DFT results

formula & symmetry & method & remark & result \\
\hline
Ti$_{2}$HfN$_{2}$ & No. 71 & r²SCAN & - & K$_{0}$ 213 GPa \\
Si$_{2}$CN$_{4}$(100) (Aea2)/HfO$_{2}$(110) (Pca2$_{1}$) & - & r²SCAN+rVV10 & - & W$_{sep}$ 2.02 J/m^2; shortest interatomic distance across the interface 1.63 Å; potential step due to the interface dipole 1.77 eV \\
2D heterostructure WSe$_{2}$/HfS$_{2}$ & - & r²SCAN+rVV10 with HSE06 band edges & this method failed a lab check: barrier for holes & ΔE$_{v}$ (bottom layer relative to the top layer) -1.61 eV \\
P42/mbc PdSe(001) on F-43m ZnTe(100) & - & r²SCAN+rVV10 with HSE06 band edges & - & ΔE$_{v}$ (film relative to the substrate) -0.261 eV; ΔE$_{c}$ (film relative to the substrate) -1.39 eV \\
TiO$_{2}$(110) (P4$_{2}$/mnm)/AgInS$_{2}$(101) (I$\bar{4}$2d) heterojunction & - & r²SCAN+rVV10 with HSE06 band edges & - & ΔE$_{v}$ (film relative to the substrate) -2.29 eV; ΔE$_{c}$ (film relative to the substrate) -0.367 eV \\
Ra(100) (Im$\bar{3}$m)/CdO(100) (Fm$\bar{3}$m) & - & r²SCAN+rVV10 with HSE06 band edges & this method failed a lab check: a barrier's change between two metals on one substrate & n-type Schottky barrier height -1.36 eV; p-type Schottky barrier height 2.24 eV \\
YIr$_{2}$(100) (Fd$\bar{3}$m)/Sb$_{2}$S$_{3}$(100) (Pnma) & - & r²SCAN+rVV10 & this method failed a lab check: work of separation & W$_{sep}$ 2.46 J/m^2 \\
AuAl2 on InGaP2(001) & - & r²SCAN & - & interface energy per unit area 0.707 J/m^2 \\
HfS2 on MoTeSe & - & r²SCAN+rVV10 with HSE06 band edges & this method failed a lab check: barrier for holes & ΔE$_{v}$ (bottom layer relative to the top layer) 1.06 eV \\
W$_{5}$Si$_{3}$(101) (I4/mcm)/Sr$_{3}$P$_{2}$O$_{8}$(0001) (R$\bar{3}$m) & - & r²SCAN+rVV10 & this method failed a lab check: work of separation & W$_{sep}$ 0.886 J/m^2 \\
TaAs(101) (I4$_{1}$md)/BeO(11$\bar{2}$0) (P6$_{3}$mc) & - & r²SCAN+rVV10 & this method failed a lab check: work of separation & W$_{sep}$ 0.619 J/m^2 \\
Ag(110) (Fm$\bar{3}$m)/LaScO$_{3}$(001) (Pnma) & - & r²SCAN+rVV10 & - & shortest interatomic distance across the interface 2.20 Å; potential step due to the interface dipole 0.453 eV \\
KCuO$_{2}$(010) (Cmcm)/LiZnP(110) (F$\bar{4}$3m) & - & r²SCAN+rVV10 & - & W$_{sep}$ 0.804 J/m^2; shortest interatomic distance across the interface 1.82 Å; potential step due to the interface dipole -2.51 eV \\
MgMo on amorphous HfO2 & - & r²SCAN with HSE06 band edges & a learned potential made the glass; doubtful & p-type Schottky barrier height 4.54 eV \\
InS(010) (Pnnm)/Bi$_{2}$O$_{2}$Te(101) (I4/mmm) heterojunction & - & r²SCAN+rVV10 with HSE06 band edges & - & ΔE$_{v}$ (film relative to the substrate) -1.87 eV; ΔE$_{c}$ (film relative to the substrate) -0.186 eV \\
interface of Al$_{0.6875}$Ga$_{0.3125}$P$_{0.625}$Sb$_{0.375}$ with AlAs on a (110) GaAs substrate & - & HSE06 with spin–orbit coupling & - & ΔE$_{v}$ (first layer relative to the second layer) 0.588 eV; calculated band gap E$_{g}$ of the first layer 1.33 eV; calculated band gap E$_{g}$ of the second layer 1.97 eV \\
BaNiO3(11-20)/CsF(100) interface & - & r²SCAN+rVV10 with HSE06 band edges & - & ΔE$_{v}$ (film relative to the substrate) 1.65 eV; ΔE$_{c}$ (film relative to the substrate) -2.50 eV \\
Cr(110) (Im$\bar{3}$m)/CsGeI$_{3}$(11$\bar{2}$0) (R3m) & - & r²SCAN+rVV10 & this method failed a lab check: work of separation & W$_{sep}$ 1.45 J/m^2 \\
ZnMgS$_{2}$ & No. 33 & an estimate of the branch point (r²SCAN) & - & charge neutrality level above the VBM 2.04 eV \\
Au(111) (Fm$\bar{3}$m)/ZrSe$_{3}$(001) (P2$_{1}$/m) & - & r²SCAN+rVV10 & - & shortest interatomic distance across the interface 2.67 Å; potential step due to the interface dipole 0.244 eV \\
Cmc21 Rb2Se3(110) on P63mc AlN(10-10) & - & r²SCAN+rVV10 with HSE06 band edges & - & ΔE$_{v}$ (film relative to the substrate) 1.16 eV; ΔE$_{c}$ (film relative to the substrate) -2.94 eV \\
2D heterostructure BiOI/ZrSe$_{2}$ & - & r²SCAN+rVV10 with HSE06 band edges & this method failed a lab check: barrier for holes & ΔE$_{v}$ (bottom layer relative to the top layer) 0.844 eV \\
R-3 MgTiO3(01-12) on Cmcm Ta3N5(110) & - & r²SCAN+rVV10 & - & W$_{sep}$ 1.63 J/m^2; shortest interatomic distance across the interface 1.94 Å; potential step due to the interface dipole -0.604 eV \\
P63mc CdS(0001)A on R-3m Sb2Te3(0001) & - & r²SCAN+rVV10 with HSE06 band edges & - & ΔE$_{v}$ (film relative to the substrate) -0.814 eV; ΔE$_{c}$ (film relative to the substrate) 1.17 eV \\